First-principles data

formula; symmetry; method; calculated energy band gap [eV]
C4H10Cl4O2W; Cc, No. 9; HSE06; 1.59
La1 Se2 Y1; R-3m, No. 166; HSE06; 0.00